optB88-vdW//rev-vdW-DF2 gives O3 on C2H5/Ru(0001) at a precoverage of 4.9 C2H5/nm² (surface cell area 1.02 nm²) (remark: the same calculation in rev-vdW-DF2 missed its lab check on clean surfaces; includes a transfer of charge that depends on the cell, and is probably overstated; an adsorbed state may be short-lived; only a state on top of the layer, and a chemisorbed one may have been missed; it may split as it lands; the layer has a lower arrangement that the search missed; the search may have missed a lower arrangement of the layer) an adsorption energy, with more negative values meaning stronger binding of -1.14 eV.

RPBE//rev-vdW-DF2 predicts that CH3OH on C6H6/Mo(110) at a precoverage of 1.7 C6H6/nm² (surface cell area 1.75 nm²) (remark: the same calculation in rev-vdW-DF2 missed its lab check on clean surfaces) has an adsorption energy, with more negative values meaning stronger binding of 0.02 eV.